DFT results

Calculations on substitutional Al on the Hf site in ordered Hf₀.₅Zr₀.₅O₂ [Pc] (polar orthorhombic phase, Hf and Zr in alternate (001) planes, charge 0, spin 1/2, about C1 symmetry, nucleus: Al with 6 O at 1.90 to 2.00 Å, part of the defect, 1.97 Å from the atom with the most spin) with HSE06 hybrid DFT (remark: a lower, rearranged state exists; the isotropic part lacks core polarization) yield an a_iso(²⁷Al) of -24.8 MHz and a ²⁷Al anisotropic hyperfine constant b (A∥ = a + 2b) of 0.94 MHz.
Calculations on substitutional Br in diamond-cubic germanium [Fd3̄m] (charge state +1, free-carrier scattering neglected, defect concentration 1 × 10²⁰ cm⁻³) with PBEsol (partly with r²SCAN force constants) + T-matrix and Boltzmann transport (remark: the same calculation in r2SCAN missed its lab check on dopants that give free carriers; rough, as its electronic state depends on the k-points; the host's gap nearly or wholly closes in this functional) yield a κ_L reduction at 300 K of 50 % and an increase in thermal resistivity at 300 K of 20 m K/kW.
With ωB97M-V without VV10//ωB97X-D3(BJ), we obtain for gaseous AlH2(PH3) (name: dihydrido(phosphine)aluminium) (remark: not checked against measurements) a static isotropic electronic polarizability α_iso of 12.0 Å³.
With r2SCAN meta-GGA, we obtain for a Zn atom (bonded to 4 O; 3.98 Å from the defect) at an O vacancy holding one H (charge -1; as H on metal; the missing O was bonded to 2 Ga and 1 Zn; nearest metals Ga at 1.8 Å, Ga at 1.9 Å, Zn at 2.4 Å, Zn at 3.1 Å and Zn at 3.3 Å) in amorphous InGaZnO4 of low density (5.24 g/cm³) (remark: not checked against measurements; a learned potential made the glass; metals trap two of the electrons, and in HSE06 such forms are almost never as stable as charge +1; without the cell's charged background, about 0.2 eV higher per unit of positive charge; with the core hole its sign may differ) an initial-state Zn 1s core-level binding energy shift relative to the Zn average in the defect-free film of -0.32 eV and a defect-induced initial-state shift in the Zn 1s binding energy of the same atom of 0.03 eV.
Calculations on a Pca2_1 HfO₂ (111) slab in vacuum (5 cation layers) (polar axis along c, 1 NH₃ adsorbed on each surface per 45 Å² cell) with r²SCAN+rVV10 (remark: not checked against measurements; sensitive to the arrangement of H) yield a vacuum level on the side the polarization points toward minus that on the opposite side of -1.98 eV and an ionization energy shift with respect to the bare film (referenced to the bulk band edge, average of both faces) of -1.33 eV.
With PBE0-D3(BJ)//ωB97X-D3(BJ), we obtain for the gas-phase dissociation InH3(NCMe) → InH2(NCMe) + H (NCMe: acetonitrile) (remark: not checked against measurements) an energy required to break the bond at T = 0 K of 3.00 eV.
Calculations on YNi2Ge2 [I4/mmm] with RPBE (remark: not checked against measurements) yield a squared Drude plasma frequency (ħω_p)² along a of 17.2 eV² and a ħ²ω_p² (Drude, E ∥ c) of 29.2 eV².
With r2SCAN meta-GGA, we obtain for Agᵢ migration in diamond cubic silicon [Fd3̄m] (path: the lowest for long-range travel, charge +1) (remark: this method missed its lab check) a migration volume ΔV_m = ∂E_m/∂P of 3.7 Å³, a dE_m/dε for in-plane biaxial strain, (001) plane (ε > 0 in tension) of -28 meV/%, a min. dE_m/dε over orientations (uniaxial stress ∥ [110], tensile ε > 0) of -31 meV/% and a highest change in migration barrier per unit tensile strain over all orientations, uniaxial stress along [110] of 4 meV/%.
Calculations on the gas-phase reaction HfCp2Cl2 + SiH(OSiH3)3 → Hf(Si(OSiH3)3)CpCl2 + CpH (second reactant: a molecular model of a hydride; surface modeled: silica) with PW6B95-D3(BJ)//ωB97X-D3(BJ) (remark: not checked against measurements) yield a heat of reaction ΔH at 298 K of 181.3 kJ mol⁻¹.
Calculations on the 180° DW on (010) in o-ZrO₂ (Pca21) (with the tetragonal pattern reversed and the polar layers shifted by half a cell, at +2% biaxial strain across the polar axis) with HSE06 on r²SCAN+rVV10 geometries (remark: not checked against measurements) yield an E_DW of 253.7 mJ/m² and a barrier to translate the whole wall by one step with each O remaining in its original cation tetrahedron of 184.1 mJ/m².
Calculations on substitutional Sn on the As site in B3 aluminum arsenide with HSE06 hybrid DFT (remark: not checked against measurements) yield a ZPL (e⁻ capture at q = 0) of 1.27 eV, a Franck–Condon relaxation energy on electron trapping by the 0 charge state of 0.34 eV, an average phonon energy for electron capture in charge state 0 of 39 meV, a lower bound to the Huang-Rhys S factor for electron capture at a centre in charge state 0 of 8.8, a configuration-coordinate crossing-point barrier for electron capture by the 0 charge state of 0.62 eV and a photoluminescence peak energy for radiative recombination of a conduction-band electron with the defect in charge state 0 of 0.92 eV.
With GGA-PBEsol, we obtain for S substituting for Co at the coincidence interface of Si-terminated CoSi2(111) with bcc Ta(110) (solute coverage 1 atom per 1.22 nm², 5:8 coincidence cell, 24.7° rotation, Ta strained 0.5% and -1.5%) (remark: the same calculation in r2SCAN missed its lab check; an idealized interface, with no sites tried inside the Ta; the conductor would break within itself first) a Rice-Wang change in work of separation per solute atom, solute on the CoSi₂ fracture surface (negative if embrittling) of -1.67 eV.
Calculations on polar orthorhombic (Pca21) ZrO2 with Ba on 3.12% of the cation sites and compensating vacancies on 1.56% of the O sites ((111) film at +1% biaxial strain, one quasi-random Zr31BaO63 cell) with r²SCAN+rVV10 yield a cell volume divided by the number of cation sites of 34.59 Å³, an average anion off-centring along the polar direction, relative to the fluorite sites of 0.280 Å and a mean in-plane stress (tensile positive) of 3.0 GPa.
Calculations on the aqueous cleavage of the Ge-Ge bond of GeH(GeH3)F-GeH3 (a cluster model of germanium) by water (3 further explicit waters, in pure water, associative path) with ωB97M-V/SMD//B3LYP-D4 (remark: this method missed its lab check) yield an electronic energy of the reactant complex relative to the isolated reactants of -27.7 kJ mol⁻¹, an electronic energy of the first intermediate (adduct) relative to the separated reactants of -29.6 kJ mol⁻¹, an electronic energy of the second transition state relative to the separated reactants (Ge-Ge breaks and H transfer) of 106.6 kJ/mol, an electronic energy ΔE of intermediate 2 (after bond scission, with a new group bound to the centre) referenced to the free reactants of 93.6 kJ mol⁻¹, an electronic energy ΔE of the third TS (transfer of H) measured from the isolated reactants of 94.9 kJ mol⁻¹ and a ΔE_elec of the product complex vs. separated reactants of -24.6 kJ mol⁻¹.
With r²SCAN+rVV10, we obtain for HCHO on the bare TiN(100) surface (undissociated, 0.86 molecules/nm²) a shortest bond length between an C atom of the adsorbate and an Ti atom of the surface of 2.24 Å, a shortest bond length between an O atom of the adsorbate and an Ti atom of the surface of 1.82 Å, a maximum adsorption-induced C–O bond length change of 0.229 Å and a maximum adsorption-induced C–H bond length change of -0.008 Å.
With LDA on PBEsol geometries, we obtain for aluminum atoms randomly occupying zirconium lattice sites in zirconium trialuminide [Pm3̄m] (5.8 defects per 100 lattice sites, i.e. 23% of the Zr sublattice) a DOS at E_F of 0.37 states/(eV atom).